Compound; Space group; Theory; Volume per atom [Å^3/atom]
C₉H₁₃Cl₃N₂O; P1̄; r2SCAN+rVV10; 10.9